self-diffusion along the symmetrical Σ9 (114)[1$\bar{1}$0] tilt boundary in face-centered cubic iridium by DFT (r2SCAN) (remark: this method missed its lab check) → energy barrier for iridium-vacancy migration parallel to [1$\bar{1}$0] 1.04 eV, energy barrier for iridium-vacancy migration parallel to [22$\bar{1}$] 1.96 eV, activation energy for Ir self-interstitial migration along [1$\bar{1}$0] 0.57 eV, activation energy for Ir self-interstitial migration along [22$\bar{1}$] 3.19 eV